WCo3 (P-6m2); r2SCAN meta-GGA; net magnetic moment 0.0 μB per atom
ilmenite-type manganese metastannate (R$\bar{3}$, rhombohedral); HSE06 hybrid DFT; net magnetic moment 0.0 μB per atom
Bi$_4$GeTe$_6$S (P$\bar{3}$m1, trigonal); r2SCAN+rVV10; net magnetic moment 0.0 μB per atom
Nb$_2$B (I4/mcm, tetragonal); r2SCAN+rVV10; net magnetic moment 0.0 μB per atom
r-boron monosulfide (R$\bar{3}$m, rhombohedral); HSE06+D3; net magnetic moment 0.0 μB per atom
copper indium sulfide (Pna2$_1$, orthorhombic); HSE06 hybrid DFT; net magnetic moment 0.0 μB per atom
ZrHf$_5$C$_6$ (C2/m, monoclinic); r2SCAN meta-GGA; net magnetic moment 0.0 μB per atom
Ac2Cu3 (Cmcm); r2SCAN meta-GGA (remark: the magnetic order is undecided); net magnetic moment 0.1 μB per atom
ordered Ba$_{0.25}$Sr$_{0.75}$Ag (Pm, monoclinic); r2SCAN meta-GGA; net magnetic moment 0.0 μB per atom
Ir$_{19}$La$_5$P$_{12}$ (P$\bar{6}$2m, hexagonal); r2SCAN meta-GGA; net magnetic moment 0.0 μB per atom
ordered Sn$_{0.5}$Ge$_{0.5}$F$_3$ (Fm$\bar{3}$m, cubic); r2SCAN0; net magnetic moment 0.0 μB per atom
Rh$_7$Tb$_4$As$_6$ (Im$\bar{3}$m, cubic); r2SCAN meta-GGA (remark: 4f moments left out); net magnetic moment 0.0 μB per atom
MgBeO2 (Pna21); r2SCAN meta-GGA; net magnetic moment 0.0 μB per atom
NiTc$_2$Hf$_3$ (P4/mmm, tetragonal); r2SCAN meta-GGA; net magnetic moment 0.0 μB per atom
Cu2Al2TeS3 (C2); r2SCAN meta-GGA; net magnetic moment 0.0 μB per atom
Mn$_4$HfP$_2$ (P4$_2$/mnm, tetragonal); r2SCAN meta-GGA; net magnetic moment 0.0 μB per atom
InGd$_3$Si (I4/mcm, tetragonal); r2SCAN meta-GGA; net magnetic moment 0.0 μB per atom
V4Ru5Zn (P4/mmm); r2SCAN meta-GGA (remark: the magnetic order is undecided); net magnetic moment 0.2 μB per atom
GaZn$_2$NaTe$_4$ (I$\bar{4}$2m, tetragonal); HSE06 hybrid DFT; net magnetic moment 0.0 μB per atom
Cu5V2O10 (P21/c); r2SCAN+U; net magnetic moment 0.0 μB per atom
Hf2CoPd (Fm-3m); r2SCAN meta-GGA (remark: the magnetic order is undecided); net magnetic moment 0.2 μB per atom
GdICl$_2$ (P2$_1$/m, monoclinic); r2SCAN meta-GGA (remark: the magnetic order is undecided); net magnetic moment 1.8 μB per atom
BaZnSe$_2$O$_6$ (P2$_1$/c, monoclinic); r2SCAN+rVV10; net magnetic moment 0.0 μB per atom
Fe$_2$Ba$_2$OS$_2$F$_2$ (I4/mmm, tetragonal); r2SCAN meta-GGA; net magnetic moment 0.0 μB per atom
famatinite Cu$_3$SbS$_4$ (I$\bar{4}$2m, tetragonal); r2SCAN0; net magnetic moment 0.0 μB per atom
Mn4Cu2Ga2N (P4/mmm); r2SCAN meta-GGA; net magnetic moment 0.0 μB per atom
Nb$_8$AuCa$_7$F$_{48}$ (P$\bar{1}$, triclinic); r2SCAN meta-GGA (remark: the magnetic order is undecided); net magnetic moment 0.1 μB per atom
Al$_6$WZr (P4/mmm, tetragonal); r2SCAN meta-GGA; net magnetic moment 0.0 μB per atom
LuRbSe$_2$ (R$\bar{3}$m, rhombohedral); r2SCAN meta-GGA; net magnetic moment 0.0 μB per atom
Al$_{12}$LaO$_{19}$ (P6$_3$mc, hexagonal); r2SCAN meta-GGA (remark: the magnetic order is undecided); net magnetic moment 0.0 μB per atom
ordered W$_{0.875}$Mo$_{0.125}$ (R$\bar{3}$m, rhombohedral); revTPSS; net magnetic moment 0.0 μB per atom
GaAgTeSe (Cc, monoclinic); r2SCAN meta-GGA; net magnetic moment 0.0 μB per atom